Simulation summary

## Cl_O in amorphous In-Ga oxide (In:Ga = 2:1), O site, d(Ga–O) = 1.86, 1.94 Å and d(In–O) = 2.26 Å in the defect-free cell
DFT (r2SCAN) results
remark: a learned potential made the glass; not checked against measurements; one site in one model; includes a lasting rearrangement of the glass
Fermi level, counted upwards from the conduction band minimum, at which the ion takes two electrons and parts into a neutral O vacancy and a distant ion (charge +1): 1.40 eV

## OH⁻-mediated Ga–As bond scission in the GaAs model cluster Ga(OH)$_2$(H$_2$O)-AsH$_2$ in water, no further explicit waters, etchant at 1 mol/L, hydrolysis
PBE0-D3(BJ)/SMD//B3LYP-D4 results
remark: this method missed its lab check; the change with temperature is unreliable; the metal has fewer neighbors than in many solids, so may react far more easily than its film; the metal may hold too few waters; with so few waters the barrier may be far off; ωB97M-V's barriers on metals are below measured ones
log10 of the Eyring rate per bond in s⁻¹ (80 °C, 1 mol/L of etchant): -1.9

## 3C-SiC in F-43m, Co on Si's site, 3C polytype, charge -1, spin 2, about D2d symmetry, nucleus: C with 4 Si at 1.87 to 1.89 Å, 4.77 Å from the atom with the most spin, mean of 8 alike
DD-PBE0 on HSE06 geometries results
isotropic ¹³C hyperfine coupling a: 2.64 MHz
axial ¹³C hyperfine coupling b (A∥ = a + 2b): 0.53 MHz
net spin on the atom (in its Voronoi cell): 0.016 electrons

## reaction Rh(EtCp)(CO)2* → Rh(EtCp)(CO)* + CO* on Rh(111) precovered with 7.6 CO per nm², periodic surface cell of 1.57 square nanometres
harmonic transition-state theory on optB88-vdW//rev-vdW-DF2 results
remark: the same calculation in rev-vdW-DF2 missed its lab check on clean surfaces' barriers; any barrier to entering the layer is left out; may be too fast, as any rise to the separated fragments isn't counted
log10 of the reaction probability per collision from the gas (300 °C, if the layer doesn't block it): 0.0

## perovskite BaTiO3 with 2 K for Ba and 2 Nb for Ti in 8 formula units, one quasi-random cell, stress-free, space group Cm
r2SCAN+rVV10 results
remark: not checked against measurements
mean bond length of Nb: 1.989 Å
shortest bond of Nb: 1.946 Å
effective coordination number of Nb: 5.8
largest displacement of Nb from its ideal site: 0.10 Å
largest displacement of O from its ideal site: 0.06 Å

## Na on Ti's site in amorphous Ti35Al15N50, mean over sites
DFT (r2SCAN) results
remark: not checked against measurements; a learned potential made the glass; only 1 site gave a value; sites were chosen for an easy hop of the host's atom
barrier to hop into a neighbouring Ti vacancy: 0.21 eV

## Si$_3$H$_8$* → SiH$_3$SiH$_2$* + SiH$_3$* on C54-TiSi$_2$(111) (Si-terminated) with 1.7 C$_6$H$_6$/nm² preadsorbed, periodic surface cell of 1.82 square nanometres
r2SCAN+rVV10//rev-vdW-DF2 results
remark: the same calculation in rev-vdW-DF2 missed its lab check on clean surfaces' barriers; it binds differently on the clean surface; the clean surface's cell may differ in width
energy of the transition state less that on the clean surface, both relative to the gas: 0.53 eV

## ordered Hf$_{0.5}$Zr$_{0.5}$O$_2$ in Pc, #7, $\mathrm{Ta_{Hf}}$–$\mathrm{Sr_{Hf}}$, polar orthorhombic phase, Hf and Zr in alternate (001) planes, charge -2, spin 1/2, about C1 symmetry, nucleus: O with 1 Ta at 2.04 Å, 1 Zr at 2.13 Å and 1 Hf at 2.14 Å, 2.04 Å from the atom with the most spin
hybrid DFT (HSE06) results
net p spin on the atom (in its PAW sphere): 0.004 electrons